Calculated properties

## amorphous SiBCN with 8% H (modelled as Si28B24N54C8H10), reaction B-C + H2 → B-H + H-C of one molecule with one B-C bond, at one 1.42 Å bond picked for a low product, with the attacked B bonded to 1 N and 1 C, and the leaving C to 1 B and 2 Si at angles of 117° and 125° to the bond
r2SCAN+rVV10 results
remark: barely checked against measurements; the glass is a bond-switching model; other bonds change too; this glass's gap and easiest reactions may be those of defects; probably about 0.2 eV too low, to judge by coupled cluster on molecules; the attacked bond doesn't fully break
ΔE‡ (relative to the separated gas molecule and glass): 1.24 eV
ETS − E(lowest state of the molecule beside the bond): 1.43 eV

## amorphous TiO2 surface bearing 4.1 OH groups per nm², reaction TiCl4 → TiCl3* + Cl*, slab cell with a surface area of 1.46 nm²
rev-vdW-DF2//r2SCAN+rVV10 results
remark: r2SCAN+rVV10 missed its lab check on barriers; one patch of a glass that a learned potential made
ΔETS (vs. separated reactants): -0.69 eV

## methylated amorphous SiO2 as a model for SiOCH, with 2.8 Si–CH3 nm⁻² and 1.4 OH nm⁻², reaction O-H* + Ru(chd)(CO)3 → O-Ru(CO)3(chd·H)* (Ru(chd)(CO)3 = tricarbonyl(1,3-cyclohexadiene)ruthenium) at a full inhibitor layer of acetic acid (bound by AcOH + OH* → C2H3O2* + H2O; 0.7 per nm²), slab cell with a surface area of 1.45 nm²
ωB97M-V//r2SCAN+rVV10 results
remark: not checked against measurements; a higher saddle may lie on the way; an unconfirmed saddle; one patch of a glass that a learned potential made; the slab may have a lower form
ΔETS (vs. separated reactants): 2.16 eV
activation barrier relative to the adsorbed state: 2.78 eV
ΔE‡ shift of the TS level by the inhibitor (inhibited − uninhibited, best site on each): 1.60 eV

## bare Ru(0001), reaction Ru(chd)(CO)3 → Ru(chd)(CO)2* + CO* (Ru(chd)(CO)3 = tricarbonyl(1,3-cyclohexadiene)ruthenium) at a full inhibitor layer of trimethoxy(propyl)silane (bound by Si(nPr)(OMe)3 → SiC6H15O3* + ½ H2; 1.9 per nm²), less one molecule per cell,, 1.57 nm² cell
optB88-vdW//r2SCAN+rVV10 results
remark: not checked against measurements; an unconfirmed saddle
ΔETS (vs. separated reactants): -3.39 eV
ΔE‡ shift of the TS level by the inhibitor (inhibited − uninhibited, best site on each): -0.17 eV

## pristine W(110), reaction Mo(NMe2)4 → Mo(NMe2)3* + NMe2* (Mo(NMe2)4 = tetrakis(dimethylamido)molybdenum) at a full inhibitor layer of bis(dimethylamino)dimethylsilane (bound by SiMe2(NMe2)2 → SiC4H12N* + C2H6N*; 1.3 per nm²), slab cell with a surface area of 1.48 nm²
optB88-vdW//r2SCAN+rVV10 results
remark: not checked against measurements; the inhibitors move aside, over an unknown barrier
ΔETS (vs. separated reactants): 1.74 eV
activation barrier relative to the adsorbed state: 2.58 eV
ΔE‡ shift of the TS level by the inhibitor (inhibited − uninhibited, best site on each): 5.91 eV

## organosilicate glass (SiCOH) with CH3/Si = 2/3 (Si27C18O45H54 model), reaction Si-CH3 + H2S → Si-SH + CH4 of one molecule with one Si-CH3 bond, lowest of all such bonds tested
rev-vdW-DF2 on r2SCAN+rVV10 geometries results
remark: barely checked against measurements; the glass is a bond-switching model; probably about 0.2 eV too low, to judge by coupled cluster on molecules
ΔE‡ (relative to the separated gas molecule and glass): 1.97 eV

## bare Cu(111), reaction Hf(NEtMe)4 → C12H31HfN4* + H* (by C-H scission; Hf(NEtMe)4 = tetrakis(ethylmethylamido)hafnium) at a full inhibitor layer of butanethiol (bound by BuSH → C4H9S* + ½ H2; 6.1 per nm²), 1.48 nm² cell
optB88-vdW//r2SCAN+rVV10 results
remark: not checked against measurements; a surface atom is drawn up, over an unknown barrier; from a constrained structure, not a true saddle
ΔETS (vs. separated reactants): 2.28 eV
activation barrier relative to the adsorbed state: 3.12 eV
ΔE‡ shift of the TS level by the inhibitor (inhibited − uninhibited, best site on each): 3.21 eV

## amorphous Si3N4 surface with 4.3 NH2 nm⁻² and 4.3 NH nm⁻², reaction N-H* + WF6 → N-WF5* + HF at a full inhibitor layer of acetic acid (bound by AcOH + NH2* → C2H3O2* + NH3; 4.3 per nm²), less one molecule per cell,, slab cell with a surface area of 1.16 nm²
rev-vdW-DF2//r2SCAN+rVV10 results
remark: not checked against measurements; its edge-sharing tetrahedra may be unusually reactive; one patch of a glass that a learned potential made; the slab has a lower form
ΔETS (vs. separated reactants): 0.68 eV
activation barrier relative to the adsorbed state: 1.16 eV
ΔE‡ shift of the TS level by the inhibitor (inhibited − uninhibited, best site on each): 1.00 eV
E(adsorbed products) − E(separated reactants): -0.67 eV
reaction energy to the fully separated products, referenced to the separated reactants: -0.06 eV

## hydrogenated amorphous silicon-carbon alloy (a-SiC:H) with 42 at.% H (model composition Si40C44H60), reaction Si-H + NH3 → Si-NH2 + H2 of one molecule with one Si-H bond, cleavage of one 1.49 Å bond chosen for a low-lying transition state, between an attacked Si bonded to 1 H and 3 C and a leaving H bonded to 1 Si
r2SCAN on r2SCAN+rVV10 geometries results
remark: barely checked against measurements; the glass is a bond-switching model; probably about 0.2 eV too low, to judge by coupled cluster on molecules; the highest of 2 saddles
ΔE‡ (relative to the separated gas molecule and glass): 1.30 eV
ETS − E(lowest state of the molecule beside the bond): 1.42 eV

## hydroxylated monoclinic HfO2(-111) surface with terminal and bridging OH densities of 2.3 and 2.3 nm⁻², respectively, reaction O-H* + HfCl4 → O-HfCl3* + HCl (first ligand exchange), lateral cell area of 1.31 nm²
HSE06-D3(BJ)//r2SCAN+rVV10 results
remark: r2SCAN+rVV10 missed its lab check on barriers; a lower path may exist
relative energy of the transition state (zero = separated reactants): -2.12 eV
reverse barrier from an intermediate: 1.20 eV

## amorphous hydrogenated silicon nitride (SiN:H) with 20 atomic percent hydrogen (simulation cell Si44N62H26), reaction Si-H + CH3OH → Si-OCH3 + H2 of one molecule with one Si-H bond, one 1.47 Å bond taken as typical, bond lengths at the attacked Si: 1.47 Å to H and 1.70, 1.73, 1.78 Å to N, outgoing H attached to 1 Si
PBE0-D3(BJ) on r2SCAN+rVV10 geometries results
remark: barely checked against measurements; the glass is a bond-switching model; probably about 0.2 eV too low, to judge by coupled cluster on molecules
ΔE‡ (relative to the separated gas molecule and glass): 1.96 eV
ETS − E(lowest state of the molecule beside the bond): 1.62 eV

## amorphous SiOCN with 11 at.% H (Si40O40N18C10H14 model), reaction Si-C + H2O → Si-OH + H-C of one molecule with one Si-C bond, averaged over 3 representative bonds
rev-vdW-DF2 on r2SCAN+rVV10 geometries results
remark: barely checked against measurements; the glass is a bond-switching model; probably about 0.2 eV too low, to judge by coupled cluster on molecules
ΔE‡ (relative to the separated gas molecule and glass): 1.68 eV
ETS − E(lowest state of the molecule beside the bond): 2.14 eV